According to r2SCAN meta-GGA, InPb2GeS5 (space group Cmc2_1, #36) has a Ge NQCC (absolute value) of 33.2 MHz and a highest NQR transition frequency for Ge of 5.51 MHz.

According to r2SCAN meta-GGA, AuCuPd2Mg4 (space group R-3m, #166) has a Cu NQCC (absolute value) of 1.06 MHz and a highest NQR transition frequency for Cu of 0.529 MHz.

At the r2SCAN meta-GGA level, MgSrSi (space group P6_3/mmc, #194) shows a Mg NQCC (absolute value) of 18.0 MHz, a highest NQR transition frequency for Mg of 5.39 MHz, a zz component of the Si electric-field-gradient tensor in its principal axis system of 0.90 ×10²¹ V/m² and a η of the EFG at Si of 0.00.

According to r2SCAN+U+rVV10, Sn2FeO2Cl2 (space group C2/m, #12) has an O NQCC (absolute value) of 1.08 MHz, a highest NQR transition frequency for O of 0.312 MHz, a zz component of the Cl electric-field-gradient tensor in its principal axis system of 1.68 ×10²¹ V/m², a η of the EFG at Cl of 0.45, a Cl NQCC (absolute value) of 3.33 MHz and a highest NQR transition frequency for Cl of 1.72 MHz.

According to r2SCAN meta-GGA, Ga5CoZr3 (space group P-62m, #189) has a Co NQCC (absolute value) of 15.1 MHz and a highest NQR transition frequency for Co of 3.23 MHz.

At the r2SCAN meta-GGA level, AlZnAsS (space group R3m, #160) shows an Al NQCC (absolute value) of 4.92 MHz, a highest NQR transition frequency for Al of 1.48 MHz, a zz component of the As electric-field-gradient tensor in its principal axis system of 2.21 ×10²¹ V/m², a η of the EFG at As of 0.00, an As NQCC (absolute value) of 16.6 MHz and a highest NQR transition frequency for As of 8.30 MHz.

According to r2SCAN meta-GGA, CaPdCuGa (space group R3m) has a Pd NQCC (absolute value) of 162 MHz, a highest NQR transition frequency for Pd of 48.7 MHz, a zz component of the Cu electric-field-gradient tensor in its principal axis system of 6.62 ×10²¹ V/m², a η of the EFG at Cu of 0.00, a Cu NQCC (absolute value) of 35.2 MHz and a highest NQR transition frequency for Cu of 17.6 MHz.

At the r2SCAN+rVV10 level, Ag2NaRbBr4 (space group I222, #23) shows a Br NQCC (absolute value) of 164 MHz and a highest NQR transition frequency for Br of 82.1 MHz.

According to r2SCAN+rVV10, CsAlCl4 (space group Pnma) has an Al NQCC (absolute value) of 1.18 MHz and a highest NQR transition frequency for Al of 0.336 MHz.

At the r2SCAN meta-GGA level, CuNiLa2 (space group Amm2, #38) shows a Cu NQCC (absolute value) of 26.7 MHz and a highest NQR transition frequency for Cu of 14.5 MHz.

At the r2SCAN+U level, IrNiSbO6 (space group P4_2nm, #102) shows a Sb NQCC (absolute value) of 111 MHz and a highest NQR transition frequency for Sb of 32.8 MHz.

At the r2SCAN+rVV10 level, C15H11NO4S (space group P-1, #2) shows a S NQCC (absolute value) of 4.93 MHz and a highest NQR transition frequency for S of 2.53 MHz.

At the r2SCAN meta-GGA level, Ce2TaNbN6 (space group P21/c) shows a Nb NQCC (absolute value) of 24.1 MHz and a highest NQR transition frequency for Nb of 3.68 MHz.

According to r2SCAN meta-GGA, PdRh3V2 (space group Cmmm, #65) has a Pd NQCC (absolute value) of 49.4 MHz and a highest NQR transition frequency for Pd of 13.4 MHz.

At the r2SCAN+rVV10 level, FrAs4O6I (space group P6/mmm, #191) shows an I NQCC (absolute value) of 44.6 MHz and a highest NQR transition frequency for I of 13.4 MHz.

According to r2SCAN+rVV10, Bi2ScBa2 (space group Ibam, #72) has a Sc NQCC (absolute value) of 14.5 MHz, a highest NQR transition frequency for Sc of 3.08 MHz, a zz component of the Bi electric-field-gradient tensor in its principal axis system of 18.9 ×10²¹ V/m², a η of the EFG at Bi of 0.18, a Bi NQCC (absolute value) of 192 MHz and a highest NQR transition frequency for Bi of 32.0 MHz.

According to r2SCAN meta-GGA, MgVCu4Al2 (space group P4/mmm) has a V NQCC (absolute value) of 1.07 MHz, a highest NQR transition frequency for V of 0.220 MHz, a zz component of the Cu electric-field-gradient tensor in its principal axis system of -1.70 ×10²¹ V/m², a η of the EFG at Cu of 0.26, a Cu NQCC (absolute value) of 9.03 MHz and a highest NQR transition frequency for Cu of 4.56 MHz.

At the r2SCAN+rVV10 level, C4H10N2O2 (space group Pnma) shows a N NQCC (absolute value) of 2.39 MHz and a highest NQR transition frequency for N of 2.21 MHz.

According to r2SCAN+rVV10, InKCl4 (space group Pnna, #52) has an In NQCC (absolute value) of 89.4 MHz and a highest NQR transition frequency for In of 14.9 MHz.

At the r2SCAN+U level, Na2MnGa2O6 (space group C2/m) shows a Mn NQCC (absolute value) of 10.6 MHz, a highest NQR transition frequency for Mn of 2.82 MHz, a zz component of the Ga electric-field-gradient tensor in its principal axis system of 3.24 ×10²¹ V/m², a η of the EFG at Ga of 0.27, a Ga NQCC (absolute value) of 13.4 MHz and a highest NQR transition frequency for Ga of 6.78 MHz.

According to r2SCAN+rVV10, C14H7F4NO (space group P-1, #2) has a N NQCC (absolute value) of 4.57 MHz and a highest NQR transition frequency for N of 3.60 MHz.

According to r2SCAN meta-GGA, Ru2AlSn (space group P4/mmm) has an Al NQCC (absolute value) of 1.89 MHz, a highest NQR transition frequency for Al of 0.567 MHz, a zz component of the Sn electric-field-gradient tensor in its principal axis system of 3.09 ×10²¹ V/m² and a η of the EFG at Sn of 0.00.

According to r2SCAN meta-GGA, SrCeCuSeS2 (space group Cmcm) has a Cu NQCC (absolute value) of 10.4 MHz, a highest NQR transition frequency for Cu of 5.72 MHz, a zz component of the Se electric-field-gradient tensor in its principal axis system of -9.26 ×10²¹ V/m², a η of the EFG at Se of 0.85, a zz component of the S electric-field-gradient tensor in its principal axis system of 4.81 ×10²¹ V/m² and a η of the EFG at S of 0.00.

At the r2SCAN meta-GGA level, Zn6ZrHf2 (space group P6/mmm, #191) shows a Zr NQCC (absolute value) of 50.9 MHz, a highest NQR transition frequency for Zr of 15.3 MHz, a zz component of the Zn electric-field-gradient tensor in its principal axis system of 5.30 ×10²¹ V/m², a η of the EFG at Zn of 0.06, a Zn NQCC (absolute value) of 15.6 MHz and a highest NQR transition frequency for Zn of 4.69 MHz.